Calculated properties

| Formula | System | Functional | Remark | Lower limit of log10 of the uptake-rate ratio Mo(110)/SiO$_{2}$ at 150 °C | Lower limit of log10 of the uptake-rate ratio Mo(110)/SiO$_{2}$ at 250 °C | Lower limit of log10 of the uptake-rate ratio Mo(110)/SiO$_{2}$ at 350 °C | Upper limit of the log10 uptake-rate ratio Mo(110)/SiO$_{2}$ at 150 °C | Upper limit of the log10 uptake-rate ratio Mo(110)/SiO$_{2}$ at 250 °C | Upper limit of the log10 uptake-rate ratio Mo(110)/SiO$_{2}$ at 350 °C |
|---|---|---|---|---|---|---|---|---|---|
| pair of bare Mo(110) and, as its reference, amorphous SiO$_{2}$ with 4.1 OH/nm² | initial uptake of Mo(C6H6)2 after the inhibitor aniline (100 Pa; a layer with a one-molecule gap in each cell wherever it stays), precursor supplied at 10 Pa | transition-state theory on r2SCAN+rVV10 (no better than guessing on published processes) | this method missed its lab check on sticking probabilities; first steps on ideal surfaces, not a film's selectivity; one patch of a glass that a learned potential made; the limits are for a further step that takes 1 s or no time; the slab has a lower form; this approach missed its lab check on selectivity; uptake on SiO2 may be too low | 4.4 | 4.4 | 4.4 | 7.3 | 9.4 | 10.7 |